Computed values

crystal & symmetry & system & method & remark & result \\
\hline
MgZnSe$_{2}$ & No. 115 & Mg-site Cr, an ordered alloy & r2SCAN+rVV10 with HSE06 band edges & such peaks were too low in GaN; this method missed its lab check on levels & emission peak energy for radiative electron capture in charge state +1 1.51 eV \\
MgZnO2 & Pmc21 & Pd on Mg's site, an ordered alloy & r2SCAN with HSE06 band edges & such peaks were too low in GaN & emission peak energy for radiative electron capture in charge state +1 1.23 eV \\
Si$_{2}$CN$_{4}$ & No. 41 & Si-site Hf & r2SCAN with HSE06 band edges & may be too deep; the carriers may be the host's own; a charge may not be stable; such peaks were too low in GaN & PL peak position for radiative hole capture by the -2 charge state 2.00 eV \\
stibnite Sb$_{2}$S$_{3}$ & - & Ni interstitial & r2SCAN+rVV10 with HSE06 band edges & a lower state may be missing; such peaks were too low in GaN & PL peak position for radiative hole capture by the 0 charge state 0.68 eV \\
greenockite (CdS) & - & S-site Bi & r2SCAN+rVV10 with HSE06 band edges & such peaks were too low in GaN; this method missed its lab check on levels & PL peak position for radiative hole capture by the -1 charge state 1.12 eV \\
rhombohedral BaTiO$_{3}$ & No. 160 & Ti-site Ir & r2SCAN with HSE06 band edges & a charge may not be stable; such peaks were too low in GaN & emission peak energy for radiative electron capture in charge state 0 1.34 eV \\
Al$_{8}$SbAs$_{7}$ & No. 216 & Sb-site H, an ordered alloy & r2SCAN with HSE06 band edges & such peaks were too low in GaN & emission peak energy for radiative electron capture in charge state +2 0.40 eV \\
CuAu-I GaAlAs$_{2}$ & - & Ga-site Nb, an ordered alloy & r2SCAN with HSE06 band edges & such peaks were too low in GaN & emission peak energy for radiative electron capture in charge state +1 1.16 eV \\
AlSb & No. 216 & Al-site vanadium & r2SCAN+rVV10 with HSE06 band edges & such peaks were too low in GaN; this method missed its lab check on levels & PL peak position for radiative hole capture by the -1 charge state 1.07 eV \\